DFT results

formula & symmetry & case & theory & result \\
\hline
lead copper oxide (PbCu$_2$O$_2$) & I4$_1$/amd, tetragonal & - & DFT-PBEsol & heat of formation -0.64 eV atom⁻¹ \\
ZnIn2SnSb4 & I-42m & (100) surface, 9.6 Å film & DFT-PBEsol & theoretical band-gap energy 0.32 eV \\